Computed values

Compound & Symmetry & Case & Theory & Remark & Near-Fermi-level density of states (DOS, window half-width ≈ 0.4 eV) [states/eV per atom] & Total magnetization of the cell [μ_B] \\
\hline
La$_{2}$Mn$_{3}$P$_{4}$Rh & P$\bar{4}$m2 & copper at the manganese position (site 3 of 3), 1/9 substitution & mBEEF & doubtful: the cells may be in different spin or electronic states, so their differences needn't come from the stated change & 0.594 & 29.7 \\